Calculations on a sheet of SnCdSe2 with HSE06@PBE (remark: doubtful) yield a valence band maximum below the vacuum level of 5.87 eV.
With HSE06@PBE, we obtain for a sheet of BiSb5Se9 (+1.6% uniaxial strain in its plane, at right angles to a shortest lattice vector) (remark: doubtful: the k-points may have missed a band edge, or a crossing of bands) a valence band maximum below the vacuum level of 5.71 eV.
With PBE, we obtain for a 2D slab of Bi4S3Te3 (in-plane uniaxial ε = +3%, ⊥ shortest lattice translation) (remark: doubtful) a valence band maximum below the vacuum level of 5.33 eV.
With HSE06, we obtain for a 2D slab of Sb4Se3Te3 (remark: doubtful) a valence band maximum below the vacuum level of 5.26 eV.
With HSEsol, we obtain for a 2D slab of BiScSeTe2 (remark: doubtful: the k-points may have missed a band edge, or a crossing of bands) a valence band maximum below the vacuum level of 5.75 eV.
With PBEsol, we obtain for a sheet of TlGaSSe (remark: doubtful) a valence band maximum below the vacuum level of 5.03 eV.
Calculations on a 2D slab of InS (ε_biax = -1% in plane) with HSE06@PBE yield a valence band maximum below the vacuum level of 6.18 eV.
With r2SCAN, we obtain for a 2D slab of WS2 (uniaxial strain εxx = -0.5%, x ∥ shortest lattice vector) a valence band maximum below the vacuum level of 5.93 eV.
With rSCAN, we obtain for a 2D slab of SnO (in-plane uniaxial ε = +2%, ⊥ shortest lattice translation) (remark: doubtful: it relaxed to a cell whose proportions differ from the given one's by over 8%) a valence band maximum below the vacuum level of 5.72 eV.
With HSE06@PBE, we obtain for a 2D slab of Bi2Te2Se a valence band maximum below the vacuum level of 5.51 eV.
Calculations on a 2D slab of Ga2In2SeTe5 with PBEsol (remark: doubtful) yield a valence band maximum below the vacuum level of 4.37 eV.
With PBEsol, we obtain for a 2D slab of InSe (uniaxially strained by +4% along a shortest lattice vector, transverse dimensions unchanged) a valence band maximum below the vacuum level of 5.36 eV.
Calculations on a sheet of BiSb3Te6 with PW91 yield a valence band maximum below the vacuum level of 5.07 eV.
With PBEsol, we obtain for a 2D slab of GeSb2Se4 (remark: doubtful) a valence band maximum below the vacuum level of 5.55 eV.
With PBEsol, we obtain for a 2D slab of SnZnS2 (remark: doubtful) a valence band maximum below the vacuum level of 6.47 eV.
Calculations on a 2D slab of Hf3SSe3Te2 with r2SCAN yield a valence band maximum below the vacuum level of 5.14 eV.